First-principles data

[PET-OMAD-S (machine-learned potential)] ordered Mg0.5Cd0.5S (P3m1): bulk modulus K = 57 GPa
[r2SCAN] NaNCO (R3m), external pressure of 5 GPa: volume change = -12.12 %